hexagonal ZnO(0001)A covered by tetragonal In(101); r2SCAN+rVV10 (remark: this method failed a lab check: work of separation); work of separation 1.55 J/m²
Hf6AgAu [P4/mmm]; DFT-r2SCAN; bulk modulus 120 GPa
V(110) on BaO(001) (rock salt structure); r2SCAN+rVV10 (remark: this method failed a lab check: a work of adhesion's change between two substrates); work of separation 1.50 J/m²; work of adhesion (at most twice the metal's surface energy) 1.50 J/m²; contact angle 119 degrees
NaY13Mg4Zr2Re2Rh18 [P4/mmm]; DFT-r2SCAN; volume 18.7 Å³ per atom
rhombohedral Ba3As2O8(01-12) covered by tetragonal SnO2(100); r2SCAN+rVV10; work of separation 1.13 J/m²; shortest distance across 2.11 Å; interface dipole 2.21 eV
Fm-3m RbF(100) on Cmc21 SrBi2Ta2O9(100); r2SCAN+rVV10; shortest distance across 2.29 Å
Mo(110) on MgAl2O4(001) (spinel structure); r2SCAN+rVV10 (remark: this method failed a lab check: a work of adhesion's change between two substrates); work of separation 1.03 J/m²; work of adhesion (at most twice the metal's surface energy) 1.03 J/m²; contact angle 134 degrees
tetragonal ZrAl3(001)/cubic ZnGa2O4(100) Schottky contact; r2SCAN+rVV10 with HSE06 band edges (remark: this method failed a lab check: a barrier's change between two metals on one substrate); electron barrier 0.618 eV; hole barrier 3.80 eV
monolayer WSi2N4 on Cu(100); r2SCAN+rVV10; unrelaxed work of separation 0.495 J/m²; spacing 2.88 Å; work function of the contact 4.60 eV; change of vacuum level on adding the sheet -1.05 eV
Sc3MgO [P63/mmc]; DFT-r2SCAN; formation energy -1.32 eV per atom
2D heterostructure MoSeS/PtTeS; r2SCAN+rVV10 with HSE06 band edges (remark: this method failed a lab check: barrier for holes); hole barrier from the lower sheet into the upper -0.133 eV
Fm-3m PbS(100) on I4/mmm Ba2ZnN2(001), fit 2; r2SCAN+rVV10; work of separation 0.664 J/m²; shortest distance across 2.21 Å; interface dipole 1.84 eV
cubic ScF3(100) covered by hexagonal Mg(0001); r2SCAN+rVV10 (remark: this method failed a lab check: work of separation); work of separation 0.580 J/m²
Sc(0001)/Sc2O3(110) (bixbyite type); r2SCAN+rVV10; spacing 1.09 Å
cubic NaF(100) grown on rhombohedral Ba3As2O8(01-12); r2SCAN+rVV10 with HSE06 band edges; valence offset (film less substrate) -1.77 eV; conduction offset (film less substrate) 0.792 eV
Zr8Te(11-20) surface [P-6m2]; DFT-r2SCAN; surface energy 1.36 J/m²
cubic KMgF3(100) grown on rhombohedral RbYS2(11-20); r2SCAN+rVV10 with HSE06 band edges; valence offset (film less substrate) -4.35 eV; conduction offset (film less substrate) 2.23 eV
C2/c LuNbO4(010) on P21/c TaON(100); r2SCAN+rVV10 with HSE06 band edges; valence offset (film less substrate) -1.65 eV; conduction offset (film less substrate) 0.471 eV
tetragonal BaSe3(100) covered by cubic Al(111); r2SCAN+rVV10; shortest distance across 2.42 Å; interface dipole -1.01 eV
R-3c LaAlO3(0001) on P63/mmc MoS2(0001); r2SCAN+rVV10 with HSE06 band edges; valence offset (film less substrate) -1.59 eV; conduction offset (film less substrate) 2.21 eV
tetragonal GeO2(110) covered by tetragonal V3B2(100); r2SCAN+rVV10; shortest distance across 1.45 Å; interface dipole -1.64 eV
Fm-3m LiF(100) on Fm-3m BaO(100), fit 2; r2SCAN+rVV10; work of separation 0.412 J/m²; shortest distance across 1.96 Å; interface dipole 0.571 eV
In0.3125Ga0.6875N/Al0.75Ga0.25N on In0.0625Ga0.9375N(0001); HSE06 + spin-orbit coupling (remark: this method failed a lab check: barrier for holes); hole barrier from the first layer into the second 0.729 eV
ZnS(110) contacted by Ti; DFT-r2SCAN; interface energy -1.39 J/m²
rhombohedral Sr2NI(0001) covered by trigonal CaI2(0001), fit 2; r2SCAN+rVV10; work of separation 0.123 J/m²; shortest distance across 4.10 Å; interface dipole -0.00590 eV
cubic KTaO3(100) covered by cubic Au(100); r2SCAN+rVV10 (remark: this method failed a lab check: work of separation); work of separation 0.346 J/m²
cubic YB12(100)/cubic SrO(100) Schottky contact; r2SCAN+rVV10 with HSE06 band edges (remark: this method failed a lab check: a barrier's change between two metals on one substrate); electron barrier 0.677 eV; hole barrier 4.10 eV
2D heterostructure PtS2/SnS; r2SCAN+rVV10 with HSE06 band edges; electron barrier from the lower sheet into the upper -0.928 eV
orthorhombic BaCeO3(010) covered by cubic KCl(100); r2SCAN+rVV10; work of separation 0.795 J/m²; shortest distance across 2.88 Å; interface dipole 0.889 eV
ReTi on amorphous ZrO2; r2SCAN with HSE06 band edges (remark: a learned potential made the glass; doubtful); hole barrier 4.07 eV
cubic Xe(110) grown on rhombohedral CuInO2(01-12); r2SCAN+rVV10 with HSE06 band edges; valence offset (film less substrate) -2.85 eV; conduction offset (film less substrate) 2.43 eV
orthorhombic NdBO3(101) covered by hexagonal ZnO(10-10); r2SCAN+rVV10; work of separation 1.21 J/m²; shortest distance across 1.96 Å; interface dipole 0.619 eV